Simulation summary

Compound & Symmetry & Case & Functional & Emission linewidth at 300 K for electron capture by the +1 charge state [eV] \\
\hline
3C-SiC & F-43m & silicon-site strontium & DFT-HSE06 & 0.39 \\